At the transition-state theory on RPBE//r²SCAN+rVV10 level, the reaction GeH4(g) + Cl* → H* + GeH3Cl(g) (exchange with a surface group; the two bonds swap partners) at a surface Si atom on Cl-covered Si(001)-2×1, strained by +3.0% in its plane (in-plane supercell area 2.51 nm²) (remark: not checked against measurements) shows a log10 of the rate in s⁻¹ per unoccupied site for gas-phase reactant at 1 Torr crossing the barrier at 400 °C of -13.0, a log10 of the rate in s⁻¹ per unoccupied site for gas-phase reactant at 1 Torr crossing the barrier at 600 °C of -9.2, a log10 of the rate in s⁻¹ per unoccupied site for gas-phase reactant at 1 Torr crossing the barrier at 800 °C of -6.8 and a log10 of the rate in s⁻¹ per unoccupied site for gas-phase reactant at 1 Torr crossing the barrier at 1000 °C of -5.1.
At the transition-state theory on ωB97M-V//r²SCAN+rVV10 level, the etch step (*NH)(*O)2SiF + HCl(g) → (*O)2SiClF···*NH2 (HCl adding across the Si-N back bond; NH in place of one of the site's O neighbours) on α-cristobalite SiO2(101) with 4.9 single silanols per nm² (1.63 nm² cell) (remark: r2SCAN+rVV10 missed its lab check on barriers) shows a base-10 logarithm of the forward rate per unoccupied site in s⁻¹, from the gas at 1 Torr, 25 °C of -7.4, a base-10 logarithm of the forward rate per unoccupied site in s⁻¹, from the gas at 1 Torr, 250 °C of -3.3, a base-10 logarithm of the forward rate per unoccupied site in s⁻¹, from the gas at 1 Torr, 600 °C of -1.1, a lg(k/s⁻¹) at 25 °C, reactant already adsorbed of -2.5, a lg(k/s⁻¹) at 250 °C, reactant already adsorbed of 3.6 and a lg(k/s⁻¹) at 600 °C, reactant already adsorbed of 6.7.
At the transition-state theory on HSE06-D3(BJ)//r²SCAN+rVV10 level, the etch step F2(g) → F (on a further Si) + F (on its neighbour Ge and a further Si), with the surface's Ge-Si parted (the first reaction of F2 near the Ge-Ge back bond of (*Ge)2GeF2; once the site has reacted with 1 F2) on Si0.5Ge0.5(100) 2×1 with a single F bonded to each dimer atom (1.22 nm² slab cell) (remark: r2SCAN+rVV10 missed its lab check on barriers; another bond may react more easily; one random arrangement of the alloy; the saddle may be that of another motion) shows a base-10 logarithm of the forward rate per unoccupied site in s⁻¹, from the gas at 1 Torr, 25 °C of 2.7, a base-10 logarithm of the forward rate per unoccupied site in s⁻¹, from the gas at 1 Torr, 250 °C of 3.0 and a base-10 logarithm of the forward rate per unoccupied site in s⁻¹, from the gas at 1 Torr, 600 °C of 3.3.
At the transition-state theory on r²SCAN+rVV10 level, the reaction PH3(g) → PH2* + H* (dissociative adsorption) at the two atoms of one dimer (bare Ge and bare Ge) on clean Ge(001)-2×1, strained by −1.5% in its plane (2.48 nm² cell) (remark: this method missed its lab check on barriers) shows a log10 of the rate in s⁻¹ per unoccupied site for gas-phase reactant at 1 Torr crossing the barrier at 300 °C of 3.4, a log10 of the rate in s⁻¹ per unoccupied site for gas-phase reactant at 1 Torr crossing the barrier at 400 °C of 3.2, a log10 of the rate in s⁻¹ per unoccupied site for gas-phase reactant at 1 Torr crossing the barrier at 500 °C of 3.1, a common logarithm of the rate constant in s⁻¹ for the adsorbed reactant to cross the barrier at 300 °C of 5.2, a common logarithm of the rate constant in s⁻¹ for the adsorbed reactant to cross the barrier at 400 °C of 6.3 and a common logarithm of the rate constant in s⁻¹ for the adsorbed reactant to cross the barrier at 500 °C of 7.1.
At the transition-state theory on RPBE//r²SCAN+rVV10 level, the reaction SiF4(g) → SiF3* + F* (dissociative adsorption) at two neighbouring atoms of a step's edge (bare C and bare C) on otherwise H-passivated 4H-SiC(0001) surface with bilayer-high steps (in-plane supercell area 2.62 nm²) (remark: r2SCAN+rVV10 missed its lab check on barriers; a barrierless path may exist; a spin crossing wasn't calculated) shows a log10 of the rate in s⁻¹ per unoccupied site for gas-phase reactant at 1 Torr crossing the barrier at 1100 °C of -4.3, a log10 of the rate in s⁻¹ per unoccupied site for gas-phase reactant at 1 Torr crossing the barrier at 1350 °C of -3.1 and a log10 of the rate in s⁻¹ per unoccupied site for gas-phase reactant at 1 Torr crossing the barrier at 1600 °C of -2.3.
At the transition-state theory on HSE06-D3(BJ)//r²SCAN+rVV10 level, the etch step CH3Cl(g) → CH3 (on 1 O) + Cl (on 1 Ti) (CH3Cl breaking its C-Cl bond) on bare anatase TiO2(101) (1.16 nm² slab cell) (remark: not checked against measurements) shows a base-10 logarithm of the forward rate per unoccupied site in s⁻¹, from the gas at 1 Torr, 25 °C of -17.3, a base-10 logarithm of the forward rate per unoccupied site in s⁻¹, from the gas at 1 Torr, 250 °C of -9.1, a base-10 logarithm of the forward rate per unoccupied site in s⁻¹, from the gas at 1 Torr, 600 °C of -4.6, a lg(k/s⁻¹) at 25 °C, reactant already adsorbed of -17.0, a lg(k/s⁻¹) at 250 °C, reactant already adsorbed of -4.6 and a lg(k/s⁻¹) at 600 °C, reactant already adsorbed of 2.0.
At the transition-state theory on RPBE//r²SCAN+rVV10 level, the reaction N-H* + SiMe3Cl → N-SiMe3* + HCl (first ligand exchange) on β-Si3N4(0001) with 6.0 NH2 and 6.0 NH per nm² (1.50 nm² cell) (remark: r2SCAN+rVV10 missed its lab check on barriers) shows a log10 of the rate in s⁻¹ per unoccupied site for gas-phase reactant at 1 Torr crossing the barrier at 100 °C of -25.0, a log10 of the rate in s⁻¹ per unoccupied site for gas-phase reactant at 1 Torr crossing the barrier at 200 °C of -19.9, a log10 of the rate in s⁻¹ per unoccupied site for gas-phase reactant at 1 Torr crossing the barrier at 300 °C of -16.5 and a log10 of the rate in s⁻¹ per unoccupied site for gas-phase reactant at 1 Torr crossing the barrier at 400 °C of -14.1.
At the transition-state theory on r²SCAN+rVV10 level, the ligand transfer F* + HCl → Cl* + HF, which hands Cl to a top Hf atom (originally bonded to 5 F and 1 O) on a-HfO2 with an areal fluorine density of 6.7×10¹⁴ cm⁻² (1.19 nm² slab cell) (remark: this method missed its lab check on barriers; a lower path may exist; one patch of a glass that a learned potential made; the barrier may be largely the molecule's release from another site; the products lie above the transition state; the surface is metastable, as it has a lower form) shows a base-10 logarithm of the forward rate per unoccupied site in s⁻¹, from the gas at 1 Torr, 150 °C of 3.0, a base-10 logarithm of the forward rate per unoccupied site in s⁻¹, from the gas at 1 Torr, 250 °C of 2.9 and a base-10 logarithm of the forward rate per unoccupied site in s⁻¹, from the gas at 1 Torr, 350 °C of 2.8.